Crystal	Symmetry	System	Theory	Result
TiMnTe4	P-3m1	P = 1.5 GPa	r2SCAN+rVV10	V/N 25.9 Å^3/atom
MgZn4O5	R-3m	-	PBEsol	VRH shear modulus G 75.08 GPa; polycrystalline Young's modulus (Hill) 197.8 GPa; elastic constant C11 295.3 GPa; elastic constant C12 128.4 GPa; elastic constant C13 117.8 GPa
TaNbN2	Pmm2	-	PET-MAD-S 1.6 (machine-learned potential)	bulk modulus K 286 GPa
AlB2-type yttrium diboride	P6/mmm	-	LDA+SOC	average DOS within approximately ±0.4 eV of the Fermi level 0.353 states/eV per atom
Ir2AgAuSn8	I4/mmm	-	vdW-DF-cx	average DOS within approximately ±0.4 eV of the Fermi level 0.443 states/eV per atom
WC-type ruthenium monoboride	-	-	r2SCAN+rVV10	average DOS within approximately ±0.2 eV of the Fermi level 0.260 states/eV per atom; mean Fermi velocity ⟨v_F⟩ 7.009 10⁵ m/s
ZrHf2Se4Te2	P3m1	-	rVV10	lowest optical phonon frequency at Γ (imaginary shown as negative) 17.78 cm^-1
V2MnFeRu4	I4/mmm	-	PET-OMat-S (machine-learned potential)	lowest optical phonon frequency at Γ (imaginary shown as negative) 76.86 cm^-1
Cd2Hg3S3Se2	Imm2	-2.4% (001) biaxial strain	PBEsol	V/N 26.1 Å^3/atom
HfIn2Pt2	C2/m	-	HSEsol	average DOS within approximately ±0.4 eV of the Fermi level 0.187 states/eV per atom; E_mix (ref. Hf3Pt2 and In3Pt2, both P-3m1) -132.1 meV/atom
TiNbSnC	P-3m1	on the lattice of TiNbGaC	r2SCAN+rVV10	calculated bandgap 0.00 eV
Cs2Cd2SnTe4	C2/m	-2% uniaxial deformation along [100]	HISS	calculated bandgap 1.81 eV
ZrTi2SnS8	P2/m	+0.75% (001) biaxial strain	HSE06+D3(BJ)	calculated bandgap 0.67 eV
WTaNb2C2	P3m1	-	RPA@r2SCAN	E_form -0.50 eV/atom
Rb2MgICl3	Immm	-	HSE06	calculated bandgap 5.03 eV
CsRb5Au2Br4	C2/m	-1% (001) biaxial strain	r2SCAN	largest Rb–ligand distance in the first coordination shell 3.513 Å; perpendicular strain ε_⊥ along the (001) normal 1.207 %